1. PtNi₂ (space group P3̄m1, No. 164): PW91 N(E) within ~0.4 eV of E_F 1.346 states/eV per atom, spin polarization around the Fermi energy -64.60 %, largest on-site spin moment 0.745 Bohr magnetons
2. AgIn (space group Pm, No. 6), Cd at the Ag position (Cd_Ag) (next to 6 Ag and 6 In), Cd doping level: 10%: DFT (r2SCAN) N(E) within ~0.4 eV of E_F 0.314 states/eV per atom
3. WRuAl (space group P6̄2m, No. 189): DFT-PBE N(E) within ~0.4 eV of E_F 0.728 states/eV per atom
4. TiMoN₂ (space group P3̄m1, No. 164), Hf at the Ti position (Hf_Ti), 1 out of 9: DFT-PBEsol N(E) within ~0.4 eV of E_F 0.340 states/eV per atom